DFT results

With DFT-r2SCAN, we obtain for Hf6PtAu (Pm-3) an electronic DOS at the Fermi energy of 0.94 per eV per atom. Calculations on CeAu4Zn2 (I4/mmm) with DFT-r2SCAN yield an electronic DOS at the Fermi energy of 0.50 per eV per atom.